GeCl3⁺ → Cl⁺ + GeCl2 in the gas phase was studied in ωB97M-V//ωB97X-D3(BJ) (remark: not checked against measurements), where its dissociation energy at 0 K equals 6.38 eV. Within HSE06 on r²SCAN+rVV10 geometries, Hf0.5Zr0.5O2 (polar orthorhombic Pca2₁) doped with La on 6.25% of the cation sublattice and charge-balanced by vacancies on 1.56% of O sites ((001) film at +1% biaxial strain, one quasi-random Hf15Zr15La2O63 cell, uniform polarization reversal through the tetragonal structure) (remark: not checked against measurements; the tetragonal structure is no minimum here, so the path may pass by others) is found to have a switching barrier of 59.3 meV per formula unit. Within ωB97M(2) with measured sublimation enthalpies, the reaction Ru(C6H6)(chd)(g) + 12 (CH3)2NNH2(g) → Ru(s) + 12 CH3NCH2(g) + 12 HCN(g) + 19 H2(g) (chd: 1,3-cyclohexadiene) (remark: the same calculation in ωB97M-V missed its lab check) is found to have a reaction enthalpy at 298 K of 15.16 eV. A gallium–boron defect pair (Ga_Si–B_Si) in diamond cubic silicon (in its lowest form at each charge) was studied in HSEsol (remark: the spin is unsure), where its transition level above valence band (0/-1) equals 0.15 eV, its pressure coefficient of the transition level's height above the valence band (0/-1) equals -33 meV/GPa and its pressure coefficient of the transition level's depth below the conduction band (0/-1) equals 16 meV/GPa. the gas-phase reaction ReO3Br → ReO3 + Br was studied in ωB97M-V//PBE0-D3(BJ), where its bond dissociation enthalpy at 298 K equals 324.4 kJ/mol, its Gibbs energy of reaction at 298 K and 1 bar equals 282 kJ/mol, its Gibbs energy of reaction at 500 K and 1 bar equals 254 kJ/mol and its Gibbs energy of reaction at 700 K and 1 bar equals 226 kJ/mol. the dipolar dissociation (DD) channel e⁻ + SnF3 → F⁻ + [SnF2]⁺ + e⁻ (gas phase) was studied in B2GP-PLYP-D3(BJ)//ωB97X-D3(BJ) (remark: not checked against measurements), where its thermochemical threshold energy at 0 K equals 10.25 eV. Within PW6B95-D3(BJ)//ωB97X-D3(BJ), PtCl2(CO)2 + CH3OH → PtH(CH3O)Cl2(CO)2 (gas phase, oxidative addition) (remark: the same calculation in ωB97M-V missed its lab check on transition metals' reaction enthalpies) is found to have a reaction enthalpy at 298 K of 186.1 kJ/mol. the gas-phase reaction e + Fe(CO)(NO) → NO⁺ + Fe(CO) + 2e was studied in ωB97M-V//ωB97X-D3(BJ) (remark: not checked against measurements; the double hybrid and the other functionals disagree; spin-contaminated; a ground state's spin is unsure), where its thermochemical threshold energy at 0 K equals 11.64 eV. A lanthanum-on-zirconium substitution in zircon (ZrSiO4) (in its lowest form at each charge) was studied in r²SCAN (remark: not checked against measurements), where its lowest principal value of the elastic dipole (positive if it expands the crystal) (charge -1, Fermi level at the valence band top) equals 24.2 eV, its middle principal value of the elastic dipole (positive if it expands the crystal) (charge -1, Fermi level at the valence band top) equals 24.2 eV and its highest principal value of the elastic dipole (positive if it expands the crystal) (charge -1, Fermi level at the valence band top) equals 26.1 eV. Within r²SCAN ΔSCF on r²SCAN+rVV10 geometries, a surface Al atom (bonded to 3 N, and to F of the adsorbate; 0.1 Å below the adsorbate-free surface's top heavy atom) beside intact adsorbed SF6 on pristine AlN (10-10) facet (coverage 1.08 per nm²) (remark: its lab check passed, but had no case like this; at best metastable, as a reacted form is lower) is found to have a core-level Al 2p3/2 binding-energy shift (relative to the substrate's own line) of 0.90 eV, an initial-state part of the Al 2p3/2 shift (relative to the substrate's own line) of 0.69 eV and a final-state (screening) part of the Al 2p3/2 shift (relative to the substrate's own line) of 0.21 eV. Within transition-state theory on optB88-vdW//r²SCAN+rVV10, the reaction MoOCl4 → MoOCl3* + Cl* at a full inhibitor layer of butanethiol (bound by BuSH → C4H9S* + ½ H2; 5.6 per nm²), less one molecule per cell, on TiN(100) (clean surface) (1.78 nm² cell, gas at 10 Pa) (remark: not checked against measurements; from a constrained structure, not a true saddle; other bonds change too; the inhibitors move aside, over an unknown barrier; the reference layer relaxed to a lower form; the top may be a constrained point on the way into the layer; with estimated vibrations) is found to have a log10 of the reverse rate constant in s⁻¹ (400 °C) of 8.5. A random distribution of O on the C sublattice of TiC (titanium carbide) in Fm-3m (2.9 per 100 lattice sites, or 6% of the C sites) was studied in GGA-PBEsol, where its shortest distance from O to the nearest O equals 2.97 Å, its shortest distance from O to the nearest C equals 2.99 Å, its shortest distance from O to the nearest Ti equals 2.10 Å, its shortest distance from C to the nearest C equals 3.00 Å, its shortest distance from C to the nearest Ti equals 2.06 Å and its shortest distance from Ti to the nearest Ti equals 2.97 Å. Within harmonic transition-state theory on rev-vdW-DF2, the bond scission of adsorbed SiH2CH3 that gives SiHCH3* and H* on tungsten (110) (remark: this method missed its lab check on barriers) is found to have a log10 of the backward rate constant in s⁻¹ (300 °C, per site at unit coverages) of 9.1. Within optB88-vdW//rev-vdW-DF2, SiFCH3 adsorbed on Ni/Si-terminated NiSi(111) (remark: the same calculation in rev-vdW-DF2 missed its lab check) is found to have a formation energy (against CH4(g), SiH4(g), HF(g) and H2(g)) of -1.85 eV. an isolated system of one neutral oxygen atom and one neutral mercury atom (lowest electronic state found, relative to the separate atoms) was studied in scalar-relativistic CCSD(T) (remark: not checked against measurements), where its interaction energy (0.5 Å apart) equals 990.7 eV, its interaction energy (0.6 Å apart) equals 545.5 eV, its interaction energy (0.7 Å apart) equals 312.1 eV, its interaction energy (0.8 Å apart) equals 185.4 eV, its interaction energy (0.9 Å apart) equals 112.7 eV and its interaction energy (1 Å apart) equals 68.80 eV. The etch step (*O)Si(OH)3 + H2O(g) → *OH + Si(OH)4(g) (H2O breaking the last Si-O back bond; once the site has reacted with 1 H2O) on amorphous SiO2 with 4.1 OH per nm² (at a site where one Si atom starts bonded to O at 1.61, O at 1.62, O at 1.63, O at 1.64 Å, 1.45 nm² cell) was studied in ωB97M-V//r²SCAN+rVV10 (remark: r2SCAN+rVV10 missed its lab check on barriers; a higher saddle may lie on the way; one patch of a glass that a learned potential made; one site of one small amorphous model; the surface is metastable, as it has a lower form), where its activation barrier (from the adsorbed state) equals 1.66 eV, its transition-state energy (relative to the separated reactants) equals 0.96 eV, its reverse barrier (from the adsorbed products) equals 1.35 eV and its overall barrier (largest rise from any state to a later one, desorption included) equals 1.66 eV.